Sn₃S₂Se₄, two-dimensional (2D) nanosheet by PBEsol+SOC (remark: doubtful) → E_vac − E_VBM 5.91 eV
Mo₃WTa₃ in R3m by EAM (force field) → volume per atom 16.6 Å³ per atom
Ti₂CSi in R-3m, +1.5% (10-10) biaxial strain by RPBE → N(E) within ~0.2 eV of E_F 0.543 states/eV per atom, ⟨v_F⟩ 3.668 10⁵ m/s, strain-induced change in total energy 6.047 meV atom⁻¹, mean in-plane normal stress in the tension-positive convention 4.426 GPa
TaAs in I4₁md by LDA (VWN) → theoretical energy band gap 0.00 eV